Computed values

| Crystal | Space group | Method | E_form [eV atom⁻¹] |
|---|---|---|---|
| Sr2Lu4Hg3O11 | R-3m | DFT (r2SCAN) | -2.7 |